crystal  space group  system  method  me* [m0]
ordered Sn0.5Si0.5O2  No. 186  lattice parameters set to SiGeO4 values  PBE  0.58